Simulation summary

At the PET-OMat-S (machine-learned potential) level, bismuth monotelluride in #166 (remark: doubtful: it includes the strain energy of another functional's geometry) shows an energy difference ΔE with respect to the P-3m1 phase of 129.8 meV/atom. According to SCAN, zinc-blende Si0.5Sn0.5 (remark: doubtful: it includes the strain energy of another functional's geometry) has an energy difference ΔE with respect to the P-3m1 phase of -32.03 meV/atom. According to DFT-PBE, Si2Sn in #139 (remark: doubtful: it includes the strain energy of another functional's geometry) has an energy difference ΔE with respect to the P-3m1 phase of 188.4 meV/atom. According to DFT-PBEsol, rock-salt bismuth monoselenide (remark: doubtful: it includes the strain energy of another functional's geometry) has an energy difference ΔE with respect to the P-3m1 phase of 133.8 meV/atom.